DFT results

compound & space group & case & theory & electronic DOS in a window of about ±0.2 eV centered on the Fermi energy [states/eV per atom] \\
\hline
rhombohedral PtAgF₆ & R-3, #148 & +2% uniaxial strain along [1-100] & LDA & 0.954 \\